V3Re (Pm-3n): calculated and measured properties

Band gap. Calculations give 0.00 eV with PBE. Experiment gives 0 eV (A15, a metal, no gap).